MACE-MPA-0 (machine-learned potential) run on Mg3CdSc6Ag2 (space group I4mm, #107) finished: speed of sound (shear waves, polycrystal) = 2.672 km/s, Debye temperature derived from elastic moduli = 316.3 K
DFT-r2SCAN run on Pt3ZnPbSb (space group Amm2, #38) finished: speed of sound (shear waves, polycrystal) = 1.718 km/s, Debye temperature derived from elastic moduli = 212.8 K
DFT-PBEsol run on Sr2ZnPAs (space group P2_1/m, #11) finished: speed of sound (shear waves, polycrystal) = 2.038 km/s, Debye temperature derived from elastic moduli = 226.4 K
PET-OMat-S (machine-learned potential) run on Ag2AlGaTe4 (space group P2_1, #4) finished: speed of sound (shear waves, polycrystal) = 1.634 km/s, Debye temperature derived from elastic moduli = 173.0 K
PET-OMAD-S (machine-learned potential) run on Y8C2SeS3 (space group C2/m) finished: speed of sound (shear waves, polycrystal) = 3.013 km/s, Debye temperature derived from elastic moduli = 352.7 K
PET-OMat-S (machine-learned potential) run on MgAgInSeS2 (space group Cm, #8) finished: speed of sound (shear waves, polycrystal) = 1.895 km/s, Debye temperature derived from elastic moduli = 215.1 K
DFT-PBEsol run on InGaSSe (space group Pmn2_1, #31) finished: speed of sound (shear waves, polycrystal) = 2.094 km/s, Debye temperature derived from elastic moduli = 244.3 K
EAM (force field) run on WCu5PtNi (space group I4mm, #107) (remark: doubtful: it relaxed to a cell whose proportions differ from the given one's by over 8%) finished: speed of sound (shear waves, polycrystal) = 1.585 km/s, Debye temperature derived from elastic moduli = 229.0 K
MACE-MPA-0+D3(BJ) (machine-learned potential) run on Ba3SrCu4O6 (space group P1, #1) finished: speed of sound (shear waves, polycrystal) = 1.799 km/s, Debye temperature derived from elastic moduli = 220.3 K
PET-OMat-S (machine-learned potential) run on Ga2B3P5 (space group Cm, #8) finished: speed of sound (shear waves, polycrystal) = 4.790 km/s, Debye temperature derived from elastic moduli = 639.8 K
MACE-MPA-0 (machine-learned potential) run on V12Co3Pd (space group Fm-3, #202) finished: speed of sound (shear waves, polycrystal) = 3.051 km/s, Debye temperature derived from elastic moduli = 435.6 K
SevenNet-l3i5 (machine-learned potential) run on LaThPt4Si4 (space group Cmmm, #65) finished: speed of sound (shear waves, polycrystal) = 1.846 km/s, Debye temperature derived from elastic moduli = 235.0 K
DFT-r2SCAN run on In2AlGaSe6 (space group P1, #1) finished: speed of sound (shear waves, polycrystal) = 1.890 km/s, Debye temperature derived from elastic moduli = 207.1 K
PET-OMat-S (machine-learned potential) run on Mg3Y3LuCo2 (space group Pm, #6) finished: speed of sound (shear waves, polycrystal) = 2.237 km/s, Debye temperature derived from elastic moduli = 258.9 K
SevenNet-0 (machine-learned potential) run on Co2RuNiCu3 (space group Amm2) finished: speed of sound (shear waves, polycrystal) = 2.089 km/s, Debye temperature derived from elastic moduli = 308.2 K
PET-OMat-S+D3(BJ) (machine-learned potential) run on NaLiAg4Cl6 (space group Cmmm) finished: speed of sound (shear waves, polycrystal) = 1.545 km/s, Debye temperature derived from elastic moduli = 190.0 K
MACE-MPA-0 (machine-learned potential) run on Ag2ZnCoTeO6 (space group C2, #5) finished: speed of sound (shear waves, polycrystal) = 1.926 km/s, Debye temperature derived from elastic moduli = 263.1 K
PET-OMat-S (machine-learned potential) run on CuAg5Sn2Sb2 (space group Pm, #6) finished: speed of sound (shear waves, polycrystal) = 1.231 km/s, Debye temperature derived from elastic moduli = 149.6 K
SevenNet-0 (machine-learned potential) run on Ba3CaMg4Bi8 (space group I4mm) finished: speed of sound (shear waves, polycrystal) = 1.188 km/s, Debye temperature derived from elastic moduli = 121.6 K
DFT-PBEsol run on BeCdSe2 (space group Pmc21) finished: speed of sound (shear waves, polycrystal) = 2.253 km/s, Debye temperature derived from elastic moduli = 268.4 K
MACE-MPA-0 (machine-learned potential) run on Mg2ZnNiO4 (space group Cmmm, #65) (remark: not the ground state) finished: speed of sound (shear waves, polycrystal) = 4.364 km/s, Debye temperature derived from elastic moduli = 675.4 K
DFT-PBEsol run on AgSbS2 (space group Pnma) finished: speed of sound (shear waves, polycrystal) = 1.674 km/s, Debye temperature derived from elastic moduli = 197.9 K
DFT-PBEsol run on Ti2PtAl3 (space group P6_3/mmc, #194) finished: speed of sound (shear waves, polycrystal) = 3.699 km/s, Debye temperature derived from elastic moduli = 491.0 K
PET-OMAD-S (machine-learned potential) run on Zn2Cd2SSe2Te (space group Amm2) finished: speed of sound (shear waves, polycrystal) = 1.906 km/s, Debye temperature derived from elastic moduli = 215.9 K
DFT-r2SCAN run on AgCdHgAlTe4 (space group I-4, #82) finished: speed of sound (shear waves, polycrystal) = 1.608 km/s, Debye temperature derived from elastic moduli = 167.6 K
DFT-HSE06 run on La8Sb3As2S3 (space group C2/m, #12) finished: speed of sound (shear waves, polycrystal) = 2.600 km/s, Debye temperature derived from elastic moduli = 276.5 K
SevenNet-0 (machine-learned potential) run on Sn3Pb3O8 (space group Pm) (remark: doubtful: it relaxed to a cell whose proportions differ from the given one's by over 8%) finished: speed of sound (shear waves, polycrystal) = 1.631 km/s, Debye temperature derived from elastic moduli = 209.2 K
PET-OMat-S (machine-learned potential) run on HfZr5FeAs2 (space group Amm2, #38) finished: speed of sound (shear waves, polycrystal) = 2.728 km/s, Debye temperature derived from elastic moduli = 337.4 K
SevenNet-l3i5 (machine-learned potential) run on Sc6O4N (space group C2, #5) finished: speed of sound (shear waves, polycrystal) = 4.154 km/s, Debye temperature derived from elastic moduli = 595.7 K
PET-OMat-S (machine-learned potential) run on Zr2TaNb3N2 (space group Imma, #74) finished: speed of sound (shear waves, polycrystal) = 2.598 km/s, Debye temperature derived from elastic moduli = 348.6 K
PET-OMat-S (machine-learned potential) run on Nb16CuPt (space group Cmmm, #65) finished: speed of sound (shear waves, polycrystal) = 2.002 km/s, Debye temperature derived from elastic moduli = 258.2 K
DFT-r2SCAN run on La4Zn4SiGe3 (space group C2, #5) finished: speed of sound (shear waves, polycrystal) = 2.939 km/s, Debye temperature derived from elastic moduli = 340.2 K